DFT results

With DFT (PBEsol), we obtain for trigonal In2AlBi3 (space group P3m1, No. 156) an elastic stiffness coefficient c33 of 66.43 GPa, an elastic stiffness coefficient c44 of 14.43 GPa, a Voigt-Reuss-Hill Poisson ratio ν_VRH of 0.315, an aggregate compressional wave velocity V_P of 2.946 km s⁻¹, a speed of sound (shear waves, polycrystal) of 1.531 km s⁻¹ and a Debye characteristic temperature from elastic data of 154.7 K.